Ga2O3 in the amorphous state, O atom (of a hydroxyl; neighbours Ga at 1.88 Å (which has 4 O), Ga at 1.94 Å (5 O); H at 0.976 Å; 0.98 Å from the defect) at interstitial H (charge +1; as a hydroxyl; nearest metals Ga at 2.5 Å, Ga at 2.5 Å, Ga at 2.8 Å, Ga at 2.9 Å and Ga at 3.2 Å) | r²SCAN with a full core hole (remark: such values missed their lab check; a learned potential made the glass; includes a lasting rearrangement of the glass) | O K-edge onset energy relative to that of the same atom in the defect-free cell: 1.17 eV | O K-edge XAS centroid shift vs. the same atom in the defect-free structure: 0.86 eV
clean Mo(110), band of the skeletal bend at N bonded to two C and two Mo (mixed with the rock of CH3 bonded to N; symmetric Mo-N stretch of N bonded to two C and two Mo; one mode per cell) at the reacting site before the step NMe2* + H* → HNMe2 (earlier: HNMe2 dissociates at a bond to H), supercell cross-section 1.1 nm² | rev-vdW-DF2 (remark: such values missed their lab check in r2SCAN+rVV10) | harmonic wavenumber: 503 1/cm
α-Al2O3 (space group R-3c), Ge on Al's site next to Zr on Al's site, charge -2, atom: Zr with 6 O at 2.00 to 2.24 Å, part of the defect | PBEsol ΔSCF on r²SCAN geometries (remark: such values missed their lab check, which had only other elements; less sure, as charge may have moved towards the hole) | Zr 3d core-level binding energy shift relative to substitutional Zr on the Al site in charge state +1: -3.07 eV
rutile TiO2 supercell (16 formula units) with 2 In and 1 W substituting for Ti atoms, lowest-energy ordering found, stress-free lattice, symmetry P1, ideal rutile axes chosen so that a ≤ b, single domain, mechanically clamped response at 0 K | DFT (LDA) (remark: the same calculation in r2SCAN+rVV10 missed its lab check; the rutile cell can't hold a distortion that may lower it; undoped rutile TiO2 comes out much too soft) | lowest principal static dielectric constant: 67.6 | second-largest principal static dielectric constant: 119 | largest principal zero-frequency dielectric constant: 203
O vacancy with added N near the interface of HfO2/SiO2 on Si0.75Ge0.25(001) strained to Si, in a-SiO2, 0.1 Å from Si0.75Ge0.25/SiO2 interface 1 at the top Si0.75Ge0.25(001) surface | TASK (remark: one site in one model; shallow levels aren't counted) | stable charge state at the VBM of Si0.75Ge0.25: 0.00 e | stable charge q at the Si0.75Ge0.25 conduction-band edge Fermi level position: -1 e
Si(100)-(2×1), with one NH2 and one H on each dimer, and every NH2 on the same side of the row, N atom (bonded to 2 C and Zr; accepting an H bond from N; one of 4 alike) of intact adsorbed Zr(NMe2)4, coverage 0.85 per nm² | HSE06 ΔSCF on r²SCAN+rVV10 geometries (remark: its lab check passed, but had no case like this) | N 1s BE (vs. E_vac of the adsorbate-free surface, one-point calibration to experiment): 401.59 eV
amorphous In-Zn-O with In:Zn = 5:1, In atom (bonded to 6 O; 2.09 Å from the defect) at an O vacancy (charge +2; the missing O was bonded to 3 In; nearest metals In at 1.9 Å, In at 2.1 Å, In at 3.0 Å, In at 3.6 Å and In at 3.7 Å) | HSE06 on r²SCAN geometries (remark: such values missed their lab check, which had only other elements; a learned potential made the glass; includes a lasting rearrangement of the glass) | ¹¹⁵In nuclear quadrupole coupling constant (C_Q): 186 MHz
(100)-oriented Si0.5Ge0.5 with a 2×1 surface whose dimer atoms each carry one H, etch step (*Ge)2(*SiH)Ge• + ClF3(g) → (*Ge)2(*SiH)GeF + ClF2(g) (the dangling bond taking F from ClF3), supercell cross-section 1.22 nm² | HSE06-D3(BJ)//r²SCAN+rVV10 with a ωB97M-V cluster correction (remark: not checked against measurements; a structure isn't fully relaxed; one random arrangement of the alloy; other bonds change too) | overall reaction energy (isolated reactants to isolated products): -2.77 eV | energy required to desorb the volatile reaction product: 2.80 eV
one Rh atom on free-standing monolayer 1T-ZrS2 with two S vacancies, one in each face and as close as they can be | r²SCAN+rVV10 (remark: not checked against measurements; the empty opening is metastable; assumes that the spin changes freely; leaving the opening costs more) | through-plane migration barrier across the sheet from the deepest site: 1.33 eV
molybdenite (molybdenum disulphide) (space group P6_3/mmc), C–Re complex (C_S–Re_Mo), 2H polytype, at the measured lattice, charge 0, Cs symmetry, atom: the defect's C, with 1 Re and 2 Mo as neighbours | DFT-r2SCAN | Einstein frequency along the stiffest axis (all other atoms fixed): 587 1/cm | Einstein wavenumber along the intermediate principal axis (all other atoms fixed): 583 1/cm | Einstein wavenumber along the softest principal axis (all other atoms fixed): 564 1/cm
Ti2CN (space group I41/amd), potassium atom occupying a titanium lattice site, alloy with an ordered atomic arrangement | RPBE on r²SCAN geometries (remark: not checked against measurements) | heat of solution of potassium (references: bulk K and bulk Ti): 8.82 eV
gaseous AlHCl, name: chlorohydridoaluminium | G0W0@ωB97X-D3(BJ)//ωB97X-D3(BJ) (remark: not checked against measurements) | ionisation energy of occupied level 7, counted from the highest, degenerate levels grouped: 15.0 eV | ionisation energy of occupied level 8, counted from the highest, degenerate levels grouped: 24.9 eV
EtSH adsorbed on β-Si3N4(10-10) with 4.5 NH2 and 4.5 NH per nm², molecular adsorbate, areal density 0.76 nm⁻² | HSE06-D3//r²SCAN+rVV10 (remark: not checked against measurements) | E_ads (negative for stable adsorption): -0.68 eV
layered hexagonal AlN alloyed with Zn and Zr (8.33% and 8.33% of the cation sublattice, respectively), flat layers imposed, in-plane lattice fixed to that of wurtzite (0001) at +1% biaxial strain, one Al40Zn4Zr4N48 special quasirandom structure | r²SCAN+rVV10 | mean Bader charge on Al atoms: 2.52 e | mean Bader charge on Zn atoms: 1.12 e | mean Bader charge on Zr atoms: 2.30 e | mean Bader charge on N atoms: -2.39 e
the gas-phase oxidative addition Pt(CH2CHCH2)2 + HBr → PtH(CH2CHCH2)2Br | ωB97M-V//ωB97X-D3(BJ) | Eckart tunneling correction factor for the highest transition state at 100 °C: 1.2 | Eckart tunneling correction factor for the highest transition state at 200 °C: 1.1 | Eckart tunneling correction factor for the highest transition state at 300 °C: 1.1 | Eckart tunneling correction factor for the highest transition state at 400 °C: 1.1
wurtzite GaN (space group P63mc), F on N's site next to Mn on Ga's site, charge +1, spin 5/2, about Cs symmetry, nucleus: Ga with 4 N at 1.92 to 1.96 Å, 3.08 Å from the atom with the most spin, mean of 2 alike | DFT-HSE06 | N↑ − N↓ in the atom's Voronoi cell: 0.008 electrons | atomic s spin population ρs (PAW sphere): 0.002 electrons | atomic p spin population ρp (PAW sphere): 0.002 electrons | Nd↑ − Nd↓ in the atom's PAW sphere: 0.002 electrons
Si2CN4 (space group Aea2), Bi on C's site | DFT-r2SCAN (remark: this charge state isn't settled) | Bader charge of the Bi atom in charge state +1: 1.66 e
thermal ALD of copper on a Cu(111) surface from Cu(hfac)(vtms) (hfac = hexafluoroacetylacetonate, vtms = vinyltrimethylsilane) followed by Zn(C2H5)2, doses: 10 Pa for 2 s then 100 Pa for 10 s, with 5 s purges, hfac: hexafluoroacetylacetonate, vtms: vinyltrimethylsilane, SiC5H12 | a mean-field microkinetic model on rev-vdW-DF2 (worse than guessing on published processes) (remark: this model missed its lab check; a ligand's loss in the gas isn't simulated, so a lack of growth or a window may be false; the model has no sink for the precursor's carbon, so any that stays limits growth; self-limited growth, with solid C favoured) | net Cu gain per ALD cycle at a substrate temperature of 200 °C: 6.3 atoms/nm² | net Cu gain per ALD cycle at a substrate temperature of 300 °C: 4.0 atoms/nm² | net Cu gain per ALD cycle at a substrate temperature of 400 °C: 3.0 atoms/nm²
clean Pt(111), ordered monolayer of the sulfonic acid C6H6O3S (R-SO3H → RSO3* + ½ H2, R = phenyl), 5 molecules/nm², 2 per cell | rev-vdW-DF2 (remark: not checked against measurements) | work function of the bare surface: 5.96 eV
amorphous SiO2 terminated with 2.1 OSiMe3 and 2.1 OH per nm², C atom (in C5H9N2, which has no bond to the surface; bonded to H, C and N; one of 2 alike) of reacted 1,3-dimethylimidazol-2-ylidene (turned into C5H9N2 (with H from the slab, with no bond to the surface)), θ = 0.69 nm⁻² | PBEsol ΔSCF on r²SCAN+rVV10 geometries (remark: not checked against measurements; one small patch, and a learned potential made the glass; the surface is metastable, as it has a lower form; other products may be lower) | core-level C 1s binding-energy shift (relative to C bonded to H, C and N in gaseous IMe): 0.80 eV
orthorhombic disilicon dinitride oxide (Si2N2O) (space group Cmc2_1), N–N complex (N_O–N_O), defect charge of +2 | DFT-r2SCAN (remark: such values missed their lab check) | defect-induced change in the 1s binding energy of one nitrogen atom 0.0 Å from the center of the defect (initial-state model, relative to the perfect crystal): 5.74 eV | defect-induced change in the 1s binding energy of one nitrogen atom 1.3 Å from the center of the defect (initial-state model, relative to the perfect crystal): 5.57 eV | initial-state N 1s core-level binding-energy shift relative to the perfect crystal, averaged over 2 atoms 2.5 Å from the defect center: 1.30 eV | initial-state N 1s core-level binding-energy shift relative to the perfect crystal, averaged over 2 atoms 2.7 Å from the defect center: 1.60 eV | defect-induced change in the 1s binding energy of one nitrogen atom 3.2 Å from the center of the defect (initial-state model, relative to the perfect crystal): 1.76 eV | defect-induced change in the 1s binding energy of one nitrogen atom 3.3 Å from the center of the defect (initial-state model, relative to the perfect crystal): 1.76 eV
CH3CH(CH3)OH* dissociation to CH3CH(CH3)O* + H* on O/Ru(0001) with 9.8 O atoms/nm², cell cross-section 1.02 nm^2 | rev-vdW-DF2 (remark: this method missed its lab check on clean surfaces' barriers) | activation energy from the adsorbed reactant: 1.28 eV | TS energy shift, covered minus clean surface, gas-referenced: 0.26 eV
Ge(100)-(2×1), with one Br on each dimer atom, etch step (*Ge)GeBr3 + HCl(g) → *GeH + GeBr3Cl(g) (HCl breaking the last Ge-Ge back bond; once the site has reacted with 2 Br2), 1.28 nm² cell | r²SCAN+rVV10 (remark: not checked against measurements; includes the strain of a crowded layer) | reactant adsorption energy (negative if bound): -0.19 eV
Cu on Si's site near the interface of pseudomorphic Si0.75Ge0.25 on Si(001), depth 2.0 Å in Si (interface 1), site coordinated by 4 Si | DFT-HSE06 (remark: one site in one model; this method missed its lab check) | Fermi contact coupling of 29Si at the atom carrying the most spin, charge state 0: -134.6 MHz